We ran rVV10 on PdSnS4 (No. 12) (remark: doubtful: it relaxed to a cell whose proportions differ from the given one's by over 8%) and found that its volume is 21 Å³/atom.

We ran r2SCAN on Mg2GaPN4 (Pmn21) (-0.8% biaxial strain in the (001) plane) and found that its volume is 11 Å³/atom.